Computed values

CaAuZn2Al4 (space group P4/mmm) / r2SCAN / density: 5.25 g/cm³ / energy above competing phases: 23 meV/atom / cohesive energy: 3.22 eV/atom / states at Fermi level: 0.30 per eV per atom
LaRhTe (space group F-43m) / r2SCAN / density: 8.01 g/cm³ / energy above competing phases: 23 meV/atom / cohesive energy: 5.14 eV/atom
Li3Mg3Cu (space group R3m) / r2SCAN / density: 2.03 g/cm³ / cohesive energy: 1.95 eV/atom / states at Fermi level: 0.387 per eV per atom
SrCaCu4O4 (space group I-4m2), ISPIN = 1 / r2SCAN / density: 5.34 g/cm³ / cohesive energy: 4.61 eV/atom
Ta5As3Te4 (space group R3m) / r2SCAN+rVV10 / density: 10.30 g/cm³ / cohesive energy: 5.58 eV/atom / states at Fermi level: 0.43 per eV per atom
AcPt2Ge2 (space group I4/mmm) / r2SCAN / density: 12.23 g/cm³ / energy above competing phases: 51 meV/atom / cohesive energy: 5.48 eV/atom / states at Fermi level: 0.37 per eV per atom
Mg3NiO4 (space group P4/mmm) / r2SCAN+U+rVV10 / density: 4.41 g/cm³ / energy above competing phases: 5 meV/atom
CsVN2 (space group Fd-3m) / r2SCAN / density: 4.89 g/cm³ / energy above competing phases: -200 meV/atom / cohesive energy: 4.69 eV/atom
CsLi3Hg2S4 (space group I-4m2) / r2SCAN / density: 4.91 g/cm³ / energy above competing phases: 37 meV/atom / cohesive energy: 2.80 eV/atom
LiNbB4 (space group P6/mmm) / r2SCAN / density: 4.26 g/cm³ / cohesive energy: 5.98 eV/atom / states at Fermi level: 0.10 per eV per atom
AlSnF6 (space group R-3) / r2SCAN / density: 4.14 g/cm³ / energy above competing phases: 159 meV/atom / cohesive energy: 4.59 eV/atom
TaV4P5 (space group P-6m2) / r2SCAN / density: 6.48 g/cm³ / energy above competing phases: 42 meV/atom / cohesive energy: 5.25 eV/atom / states at Fermi level: 0.44 per eV per atom